1. TiMoNi2Al4 (Pmm2): EAM (force field) (remark: doubtful: it relaxed to a cell whose proportions differ from the given one's by over 8%; without LO-TO splitting) highest Γ-point phonon frequency 281 cm⁻¹